Computed values

Sr2PtAuAl4 [Amm2] was studied in r²SCAN, where its imaginary part of the dielectric constant due to interband transitions at 0.5 eV equals 49, its imaginary part of the dielectric constant due to interband transitions at 0.75 eV equals 35, its imaginary part of the dielectric constant due to interband transitions at 1 eV equals 21, its imaginary part of the dielectric constant due to interband transitions at 1.25 eV equals 17, its imaginary part of the dielectric constant due to interband transitions at 1.5 eV equals 17 and its imaginary part of the dielectric constant due to interband transitions at 2 eV equals 11. Within HSE06, monoclinic Cl6K3Sc [P21/c, #14] is found to have a calculated band gap E_g of 5.60 eV. Within r2SCAN+rVV10, cubic Br6Fr2LiYb [Fm-3m, #225] is found to have a principal component of the electric field gradient at the francium site of -0.159 ×10²¹ V/m², a η_Q(Fr) of 0.00, a principal component of the electric field gradient at the lithium site of 0.00 ×10²¹ V/m², a principal component of the electric field gradient at the bromine site of 12.2 ×10²¹ V/m², a η_Q(Br) of 0.19 and a Br NQCC (absolute value) of 90.9 MHz. rhombohedral Co2Fe3O24P6Ti [R3, #146] was studied in r2SCAN+U, where its magnetisation μ_0M equals 0.054 T. The 119Sn Mössbauer spectrum of Nb2Ir2SnGe [Pm] was studied in r²SCAN, where its average Mössbauer isomer shift (IS) referenced to CaSnO3 or SnO2 equals 1.38 mm/s. orthorhombic Ag2F3K [Cmc21, #36] was studied in r2SCAN shifted to the HSE06 gap, where its zero-frequency electronic refractive index equals 1.72, its ion-clamped dielectric constant equals 2.96, its n at 589 nm equals 1.76, its static electronic birefringence equals 0.025, its birefringence at 589 nm equals 0.028 and its direct optical absorption onset E_onset at 1 μm⁻¹ equals 3.52 eV. Within r²SCAN, tetragonal AgAu2La2 [P4/mbm, #127] is found to have a G-modulus of 17.7 GPa, a modulus of elasticity of 49.0 GPa, a ν of 0.38, a calculated density of 9.92 g/cm^3, an incompressibility K of 70.1 GPa and a Ranganathan–Ostoja-Starzewski anisotropy index of 0.85. CdAs2 [Pna21] was studied in r2SCAN+rVV10 shifted to the HSE06 gap, where its n (E ∥ a, λ = 589 nm) equals 3.91, its index of refraction along b at a wavelength of 589 nm equals 4.17 and its index of refraction for c-polarized light (589 nm) equals 4.18. Within GW (G0W0@r2SCAN), orthorhombic BaMgPSbSr [Cmc21, #36] is found to have a calculated band gap E_g of 1.56 eV. monoclinic Ag2BaZn3 [C2/m, #12] was studied in r²SCAN, where its formation energy from the elements equals -0.15 eV atom⁻¹. Within r²SCAN, tetragonal Co2HfZn [P4/mmm, #123] is found to have a ρλ product along the least favorable axis of 96.0 ×10⁻¹⁶ Ω m². Within r²SCAN, monoclinic Au3Mg2Pd2 [C2/m, #12] is found to have a ρλ product along the least favorable axis of 13.9 ×10⁻¹⁶ Ω m².